Calculations on the Mo Σ5(310) GB with O_i (site 1) + C_i (site 3) + O_Mo (tight site) with r²SCAN (our DFT code, on a learned potential's structure) yield a specific resistance of 2.923 fΩ m². Calculations on a Σ11(113) CSL boundary in Cu with C occupying interstice 1 in a 3-fold enlarged cell with r²SCAN (CP2K, on a learned potential's structure, mesh ang: 28, transmission mesh ang: 130) yield a specific resistance of 0.445 fΩ m². With r²SCAN (CP2K, on a learned potential's structure, f shell: True, mesh ang: 28, transmission mesh ang: 130), we obtain for a Σ13(510) copper grain boundary in its second structural variant a specific resistance of 0.148 fΩ m². Calculations on a Σ3(111) grain boundary in iridium with nitrogen segregated to interstitial site 1, in a 2-fold cell with r²SCAN (CP2K, on a learned potential's structure, mesh ang: 28, transmission mesh ang: 130) yield a specific resistance of 0.811 fΩ m². With LDA (CP2K, on a learned potential's structure, mesh ang: 28, transmission mesh ang: 130), we obtain for a grain boundary on the (11-21) plane in Ru a specific resistance of 0.411 fΩ m². Calculations on a (11-23) GB in Ru with C substituting for Ru at the site of small Voronoi volume with r²SCAN (CP2K, on a learned potential's structure) yield a specific resistance of 0.789 fΩ m². Calculations on a Σ3(111) grain boundary in Mo with S for its roomy atom and C for its tight atom with r²SCAN (CP2K, on a learned potential's structure, mesh ang: 28, transmission mesh ang: 130) yield a specific resistance of 1.612 fΩ m². Calculations on a Σ9(221) grain boundary in Cu with S in hole 3 with r²SCAN (CP2K, on a learned potential's structure, transmission mesh ang: 130) yield a specific resistance of 0.77 fΩ m². With LDA (CP2K, unrelaxed, basis: double-ζ polarised, grid ry: 600, mesh ang: 28, transmission mesh ang: 130), we obtain for a Σ = 13 (510) boundary in molybdenum a specific resistance of 0.587 fΩ m². With r²SCAN (CP2K, on a learned potential's structure, mesh ang: 28, transmission mesh ang: 130), we obtain for a Σ11(113) grain boundary in Ir with Si in hole 1 and B in hole 2 and C in hole 3, in a 2-fold cell a specific resistance of 1.056 fΩ m². With r²SCAN (CP2K, on a learned potential's structure, mesh ang: 28, transmission mesh ang: 130), we obtain for the molybdenum Σ19(116) boundary with C incorporated interstitially at position no. 1 a specific resistance of 0.846 fΩ m². Calculations on a (10-14) grain boundary in Ru with O in hole 1 with LDA (CP2K, on a learned potential's structure) yield a specific resistance of 0.591 fΩ m². Calculations on a Σ27(115) Cu GB with O_Cu at the small-volume site with LDA (SIESTA, on a learned potential's structure, single-ζ) yield a specific resistance of 1.008 fΩ m². With r²SCAN (CP2K, on a learned potential's structure, mesh ang: 28, transmission mesh ang: 130), we obtain for the Mo Σ3(112) GB with two O interstitials (sites 1 and 3) a specific resistance of 2.825 fΩ m². With r²SCAN (our DFT code, on a learned potential's structure), we obtain for the Σ3(111) grain boundary of tungsten with solute Cl in interstice 1 a specific resistance of 1.736 fΩ m².